Simulation summary

r2SCAN gives a C dangling bond (three Si back bonds) near the interface of SiO₂ with the polar faces of 4H-SiC (0.8 Å into the 4H-SiC from interface 2, the C face, (000-1), of 4H-SiC against SiO2, total charge 0, reaction: C• + H2 → C-H + H) (remark: one path at one site in one model; the products have a lower arrangement; only H's modes are counted; the same calculation in HSE06 missed its lab check) a ΔE_ZPE‡ (forward, H) of -0.108 eV, a ZPE correction to the forward barrier (D) of -0.076 eV, a ΔZPE of the reverse barrier with hydrogen of -0.067 eV, a ΔZPE of the reverse barrier with deuterium of -0.048 eV, a reaction-energy shift from zero-point motion for ¹H of -0.040 eV and a ZPE(final state) − ZPE(initial state), D isotope of -0.029 eV.
ωB97M-V//ωB97X-D3(BJ) predicts that the gas-phase dissociation Ga(allyl)Me2⁻ → GaMe2 + allyl⁻ (remark: not checked against measurements) has a D(0 K) of 2.13 eV.
HSE06 gives Al on Si's site in Si2N2O (Cmc21) (charge +1, spin 1, about C1 symmetry, nucleus: Si with 1 O at 1.61 Å and 3 N at 1.70 to 1.76 Å, 1.76 Å from the atom with the most spin) an atomic spin population (Voronoi partitioning) of -0.007 electrons, a N_s↑ − N_s↓ in the atom's PAW sphere of -0.003 electrons, a p-orbital spin population in the atom's PAW sphere of -0.009 electrons and an integrated d spin density inside the atomic PAW sphere of 0.001 electrons.
DD-PBE0 predicts that an interstitial H₂ molecule in 1:3:6 amorphous In-Ga-Zn oxide (ratio In:Ga:Zn) (void-adjacent sites (mean), Fermi energy at the CB minimum, w.r.t. H₂ gas) (remark: a learned potential made the glass; not checked against measurements) has a ΔE_f of undissociated H₂ in the 0 charge state of 0.13 eV.